Calculated properties

* Gd,Si-codoped m-ZrO2 (P21/c), 12.5% Gd and 6.25% Si per cation site, compensating V_O on 3.12% of O sites, fully relaxed, single Zr26Gd4Si2O62 SQS: r²SCAN+rVV10 (remark: not checked against measurements) shortest pseudocubic lattice parameter 5.195 Å, intermediate pseudocubic lattice parameter 5.216 Å, longest cell edge in the pseudocubic setting 5.340 Å
* Se on S's site in free-standing monolayer WSSe (Janus 2H): dielectric-dependent range-separated hybrid r²SCAN ground-state charge for electron chemical potential at midgap 0.00 e, lone stable charge state 0.00 e
* pristine (0001) face of the α polymorph of Al2O3, ordered monolayer of the alcohol C12H26O (R-OH → RO* + H*, R = dodecyl, H* on a surface anion), 5.11 molecules per square nanometre, with 1 in the computational cell: optB88-vdW on rev-vdW-DF2 geometries (remark: not checked against measurements) per-molecule reaction energy ΔE_r (from the uncoated surface and gaseous reactant, ΔE_r < 0 favorable) -3.03 eV
* the reaction SiH3Cl* → SiH3* + Cl* on Si-terminated tetragonal WSi2(112): harmonic transition-state theory on r²SCAN+rVV10//rev-vdW-DF2 (remark: the same calculation in rev-vdW-DF2 missed its lab check on barriers) 200 °C forward rate constant, log10(k/s⁻¹) 8.1, 300 °C forward rate constant, log10(k/s⁻¹) 8.7, 400 °C forward rate constant, log10(k/s⁻¹) 9.0, log₁₀(k_−1/s⁻¹), reverse step, per site with θ = 1 for each reacting adsorbate, T = 300 °C -3.6, log10 of the reactive uptake coefficient per gas-surface collision at T = 300 °C -3.5
* Si(100)-(2×1) fully terminated by H–Si–Si–NH2 dimers, all oriented the same way along the row, reaction N-H* + Zr(NMe2)4 → N-Zr(NMe2)3* + HNMe2 (first ligand exchange), calculated in a cell of 1.18 square nanometers: HSE06-D3(BJ)//r²SCAN+rVV10 with a ωB97M-V cluster correction (remark: not checked against measurements) E_ads before reaction (negative = bound) -1.07 eV, final-state energy with the by-product desorbed, referenced to the isolated reactants -0.71 eV, reaction energy from isolated reactants to adsorbed products (before desorption) -1.41 eV, energy required to desorb the gaseous product 0.70 eV
* CNH adsorbed on the Cu(111) surface: RPBE//rev-vdW-DF2 (remark: the same calculation in rev-vdW-DF2 missed its lab check) formation energy taking CH4(g), NH3(g) and H2(g) as reference states 3.20 eV
* one Y atom on a free-standing pristine PtSe2 monolayer with the octahedral 1T structure: rev-vdW-DF2 on r²SCAN+rVV10 geometries (remark: the same calculation in r2SCAN+rVV10 missed its lab check; may not be converged) transition-state energy relative to the isolated atom, for passage through the sheet -3.73 eV
* gas-phase addition of H2 to OsO4 to form OsO2(OH)2: ωB97X-D3(BJ) atomic charge of Os in the first reactant from Hirshfeld population analysis 0.97 e, interatomic distance of the second reactant's H–H bond involved in the reaction 0.76 Å, H-H Mayer bond order (reacting bond, second reactant) 1.00
* Ca-doped polar orthorhombic HfO2 (Pca2₁) with Ca on 3.12% of cation sites and charge-compensating vacancies on 1.56% of O sites, (001) film, +1% biaxial strain, Hf31CaO63 SQS cell, homogeneous polarization switching with polar and spacer layers interchanged: r²SCAN+rVV10 saddle-point volume per cation site 34.13 Å^3, computed band-gap energy (at the transition state) 4.03 eV
* a-InGaZnO (In:Ga:Zn = 4:1:1), In atom (bonded to 6 O at 2.12 to 2.46 Å), sample 2, generated by quenching, no defect introduced: r²SCAN (remark: such values missed their lab check, which had only other elements; a learned potential made the glass) ¹¹⁵In quadrupole coupling C_Q (eQV_zz/h) 281 MHz, electric-field-gradient (EFG) asymmetry η 0.46
* gaseous Mo(CO)(PH3)⁺, sextet, cation of: carbonyl(phosphine)molybdenum: B2GP-PLYP-D3(BJ)//ωB97X-D3(BJ) electronic spin-state splitting E_quartet − E_sextet 0.32 eV
* (100) HfF4, reaction Hf(CH3)2* + F* + CH4(g) → Hf(CH3)3* + HF(g) at a top Hf atom (originally bonded to 6 F), simulation cell with a 1.52 nm² cross-section parallel to the surface: RPBE//r²SCAN+rVV10 (remark: not checked against measurements) ligand uptake energy (negative = exothermic) 3.35 eV
* bare amorphous InGaZnO4, C atom (bonded to 2 H, C and Al, and to Zn of the surface) of intact adsorbed AlEt3, coverage 0.86 per nm²: r²SCAN ΔSCF on r²SCAN+rVV10 geometries (remark: not checked against measurements; one small patch, and a learned potential made the glass; at best metastable, as a reacted form is lower) ΔBE(C 1s) vs. C bonded to 2 H, C and Al in AlEt3(g) 0.82 eV, initial-state part of the C 1s shift (relative to C bonded to 2 H, C and Al in gaseous AlEt3) 2.21 eV, final-state (screening) part of the C 1s shift (relative to C bonded to 2 H, C and Al in gaseous AlEt3) -1.39 eV
* initially clean NiAl(110) after adsorption of 4.3 O atoms per nm², simulation cell with a 0.92 nm² cross-section parallel to the surface: r²SCAN+rVV10 (remark: from a provisional projection) back-bond strength as mean ICOHP before modification, Al–Ni bonds that stay intact at surface Al bonding to 2 added O -1.42 eV, post-modification mean ICOHP of surviving back bonds to Ni at surface Al bonded to 2 added O -1.00 eV
* amorphous SiO2 surface with an OH density of 4.1 nm⁻², reaction CH3O3S* + H* → MeSO3H at a full inhibitor layer of methanesulfonic acid (bound by MeSO3H + OH* → CH3SO3* + H2O; 3.4 per nm²), cell footprint 1.45 nm²: ωB97M-V//r²SCAN+rVV10 (remark: r2SCAN+rVV10 missed its lab check on layers' densities and losses; one patch of a glass that a learned potential made; the slab has a lower form) energy of reaction to the separated products 2.16 eV
* the third intermediate in the aqueous cleavage of the Si-N bond of Si(NH2)2-NH in the ring Si(NH2)2NH(SiH2NH)2 (a cluster model of silicon nitride) by acid hydrolysis with H3O⁺, 3 further explicit waters, etchant at 1 mol/L, associative path; at this point: adduct: ωB97M-V/SMD//B3LYP-D4 Si-N WBO (bond to leaving group) 0.71, IAO-derived charge of the silicon center 1.75 e, q_IAO(leaving N) -1.18 e, Si-O Wiberg bond order (new bond) 0.79